Calculated properties

| Formula | Space group | Case | Functional | Remark | Substitution energy [eV] |
|---|---|---|---|---|---|
| monoclinic Sr2HfTiO6 | C2/m, monoclinic | vanadium substituting for Ti, 1-in-4 replacement | HSE | - | 2.0 |
| monoclinic W4S7Te | Pm, monoclinic | Se_S (site 7 of 7), 1-in-28 replacement | PET-OMAD-S+D3(BJ) (machine-learned potential) | - | 0.7 |
| monoclinic SrLa5Au6 | C2/m, monoclinic | Ag_Au (next to 6 Au, 6 La and 2 Sr), 1-in-18 replacement | WC | doubtful: it includes the strain energy of another functional's geometry | 1.0 |
| rhombohedral SnSb2Te4 | R-3m, rhombohedral | W_Sb, 1-in-8 replacement | r2SCAN+rVV10 | - | 1.6 |